Computed values

According to r²SCAN-D4//PBE0-D3(BJ), the gas-phase reaction TiI(NMe2)3 → Ti(NMe2)3 + I has a bond dissociation enthalpy at 298 K of 352.1 kJ/mol. According to PBE0-D3(BJ), the gas-phase reaction HfCl3(OtBu) → HfCl2(OtBu) + Cl (remark: not checked against measurements) has a bond dissociation enthalpy at 298 K of 507.4 kJ/mol and a reaction entropy at 298 K and 1 bar of 148 J/(mol K). At the ωB97M(2)//PBE0-D3(BJ) level, the gas-phase reaction SiCl2(NHMe2) → SiCl2 + HNMe2 (remark: not checked against measurements) shows a bond dissociation enthalpy at 298 K of 119.2 kJ/mol. According to ωB97M(2)//PBE0-D3(BJ), the gas-phase reaction SnI → Sn + I (remark: spin-orbit coupling is treated only roughly) has a bond dissociation enthalpy at 298 K of 251.2 kJ/mol. At the ωB97M-V//PBE0-D3(BJ) level, the gas-phase reaction SiH2Me2 → SiH2Me + Me shows a bond dissociation enthalpy at 298 K of 383.7 kJ/mol, a Gibbs energy of reaction at 298 K and 1 bar of 334 kJ/mol, a Gibbs energy of reaction at 500 K and 1 bar of 300 kJ/mol and a Gibbs energy of reaction at 700 K and 1 bar of 267 kJ/mol. At the r²SCAN-D4//PBE0-D3(BJ) level, the gas-phase reaction AlMe2(OEt) → AlMe2 + OEt (remark: not checked against measurements) shows a bond dissociation enthalpy at 298 K of 457.0 kJ/mol. At the CCSD(T)//PBE0-D3(BJ) level, the gas-phase reaction PH2(NHMe) → PH2 + NHMe (remark: not checked against measurements) shows a bond dissociation enthalpy at 298 K of 297.7 kJ/mol. At the ωB97M-V//PBE0-D3(BJ) level, the gas-phase reaction Sc(mmp)3 → Sc(mmp)2 + mmp (mmp: 1-methoxy-2-methyl-2-propoxo) (remark: not checked against measurements) shows a bond dissociation enthalpy at 298 K of 554.6 kJ/mol, a Gibbs energy of reaction at 298 K and 1 bar of 486 kJ/mol, a Gibbs energy of reaction at 500 K and 1 bar of 438 kJ/mol and a Gibbs energy of reaction at 700 K and 1 bar of 391 kJ/mol. According to PBE0-D3(BJ), the gas-phase reaction Rh(MeCp)(chd) → Rh(chd) + MeCp (chd: 1,3-cyclohexadiene) (remark: not checked against measurements; a structure keeps a stray imaginary mode) has a bond dissociation enthalpy at 298 K of 432.2 kJ/mol and a reaction entropy at 298 K and 1 bar of 222 J/(mol K). According to CCSD(T)//PBE0-D3(BJ), the gas-phase reaction NbCl4(OH) → NbCl4 + OH (remark: not checked against measurements) has a bond dissociation enthalpy at 298 K of 343.9 kJ/mol. At the r²SCAN-D4//PBE0-D3(BJ) level, the gas-phase reaction Si(CH2tBu)(NMe2)3 → Si(NMe2)3 + CH2tBu shows a bond dissociation enthalpy at 298 K of 329.8 kJ/mol. According to CCSD(T)//PBE0-D3(BJ), the gas-phase reaction WO2Cl2 → WOCl2 + O (remark: not checked against measurements; a ground state's spin is unsure) has a bond dissociation enthalpy at 298 K of 681.8 kJ/mol.